Calculated properties

When a RhAl(110)/FE-HfO₂(001) (Pca2_1)/RhAl(110) junction at zero bias (short circuit) (8-cation-layer monodomain film, abrupt interfaces, CsCl-type RhAl electrodes strained to match, cubic fluorite as the polarization reference) is calculated with TASK on r²SCAN+rVV10 geometries (remark: not checked against measurements), the electric field across the film thickness (negative when opposing the polarisation) is 4.0 MV/cm. When K on Hf's site in HfZrO4 (Cmmm) is calculated with HSE06 hybrid DFT (remark: this charge state isn't settled), the minimum K–O interatomic distance in charge state +1 is 2.37 Å, the distance of the K atom from the lattice site, charge +1 is 0.47 Å, the minimum K–O interatomic distance in charge state -3 is 2.32 Å and the distance of the K atom from the lattice site, charge -3 is 0.04 Å. We ran r²SCAN+rVV10 on the etch step (*O)2SiF2 + CHF3(g) → (*O)SiF3 + *OCHF2 (CHF3 breaking the Si-O back bond; once the site has reacted with 1 HF) on amorphous SiO2 with 4.1 F per nm² (at the Si that starts bonded to F at 1.56, F at 1.57, O at 1.60 and O at 1.60 Å, whose 1.60 Å bond breaks, 1.45 nm² cell) (remark: one patch of a glass that a learned potential made; one site of one small amorphous model; the surface is metastable, as it has a lower form) and found that its Si-F distance at the transition state (a bond that the reaction forms) is 1.67 Å, its O-C distance at the transition state (a bond that the reaction forms) is 2.33 Å, its fluorine–carbon separation in the transition state for the bond that breaks is 2.39 Å and its silicon–oxygen separation in the transition state for the bond that breaks is 1.74 Å. When the reaction AlClF* → AlF* + Cl* on Al-terminated NiAl(100) is calculated with harmonic transition-state theory on rev-vdW-DF2 (remark: this method missed its lab check on barriers), the log10(k_f/s⁻¹) at 200 °C is 10.4, the log10(k_f/s⁻¹) at 300 °C is 10.9, the log10(k_f/s⁻¹) at 400 °C is 11.2 and the log10(k_rev/s⁻¹) at 300 °C, per site at unit coverages is 6.9.